Simulation summary

According to r2SCAN+U, NiTaO$_4$ (nickel tantalum oxide) (P2/c, no. 13) has a volume magnetization μ$_{0M}$ of 0.19 T. According to r2SCAN+U, Ba$_3$Cu$_3$Sc$_4$O$_{12}$ (barium copper scandium oxide) (I4/mcm, no. 140) has a volume magnetization μ$_{0M}$ of 0.12 T. According to r²SCAN, intermetallic Ta$_4$MnNi (I422, no. 97) has a volume magnetization μ$_{0M}$ of 0.17 T and a spin polarisation at the Fermi level of -4 %. According to r2SCAN+U, Cr2MoSiO6 (P1) has a volume magnetization μ$_{0M}$ of 0.47 T. At the r2SCAN+U level, RbCe2Br8 (P-1) shows a volume magnetization μ$_{0M}$ of 0.028 T and a spin polarisation at the Fermi level of 100 %. According to r²SCAN, Sr4TiOsO8 (Cmmm) has a volume magnetization μ$_{0M}$ of 0.12 T and a spin polarisation at the Fermi level of -100 %. According to r²SCAN, Ti$_6$MnTe$_2$ (titanium manganese telluride) (P$\bar{6}$2m, no. 189) has a volume magnetization μ$_{0M}$ of 0.21 T and a spin polarisation at the Fermi level of -9 %. According to r2SCAN+U, Cd$_2$Cr$_3$O$_8$ (cadmium chromium oxide) (P$\bar{1}$, no. 2) has a volume magnetization μ$_{0M}$ of 0.47 T.